Computed values

Al<sub>3</sub>B<sub>3</sub>P<sub>4</sub>As<sub>2</sub> (Cm, No. 8), Ga incorporated on the B sublattice (next to 1 As and 3 P), 1 of 6 replaced by DFT (PBEsol) => calculated widest gap near the Fermi level 0.308 eV, calculated gap between filled and empty levels 0.308 eV
rubidium manganese oxide (Rb<sub>2</sub>Mn<sub>3</sub>O<sub>4</sub>) (P-1, No. 2), Fe incorporated on the Mn sublattice (site 2 of 2), 1 of 12 replaced by HSEsol (remark: not the ground state) => calculated widest gap near the Fermi level 1.356 eV, calculated gap between filled and empty levels 1.356 eV, net spin moment of the cell 59 μB, largest spin moment on one atom 4.224 μB